- Ga₄AlAs₅ in I4̄, No. 82: DFT-HSE06 cell volume per atom 23 A^3/atom